Computed values

We ran r2SCAN on the (101) surface of LaIr2Al2 [P4/nmm] and found that its work function is 3.30 eV.

When the (010) ZnBa₄O surface [Cmcm, #63] is calculated with r2SCAN, the work function is 2.38 eV.

When the (213̄0) ZnFe₂ surface [P3̄m1, #164] is calculated with r2SCAN+rVV10, the work function is 4.60 eV.

We ran r2SCAN on the (101̄1) ordered Mg₁.₅Zn₀.₅Au surface [P3̄m1, #164] and found that its work function is 3.84 eV.

When the (102) surface of Pd2InAl [P4/mmm] is calculated with PBEsol, the work function is 4.67 eV.

When the (210) surface of Fe6BC [Pmc21] is calculated with r2SCAN, the work function is 4.41 eV.

We ran PBEsol on the (112) Mo₅Ge₃ surface [I4/mcm, #140] and found that its work function is 4.23 eV.

We ran r2SCAN on the (101) FeMnSi₂ surface [P2₁, #4] and found that its work function is 4.98 eV.

We ran r2SCAN+rVV10 on the (021) SnAg₂Ba₂ surface [C2/c, #15] and found that its work function is 2.81 eV.

When the (114) InPt₂ surface [I4₁/amd, #141] is calculated with r2SCAN, the work function is 4.68 eV.

When the (112̄8) BiSc₂Se surface [P6₃/mmc, #194] is calculated with r2SCAN+rVV10, the work function is 3.55 eV.

We ran r2SCAN on the (10-13) surface of YZr2N3 [P-3m1] and found that its work function is 2.43 eV.

We ran r2SCAN on the (010) surface of Fe2Pt3Al [Cmmm] and found that its work function is 4.86 eV.

When the (310) antiperovskite ZnCo₃N surface is calculated with r2SCAN, the work function is 4.48 eV.

We ran r2SCAN+rVV10 on the (203̄) Mn₇Zr₆ surface [C2/m, #12] and found that its work function is 3.72 eV.

We ran r2SCAN+rVV10 on the (145̄0) Au₄Ca₃ surface [R3̄, #148] and found that its work function is 3.22 eV.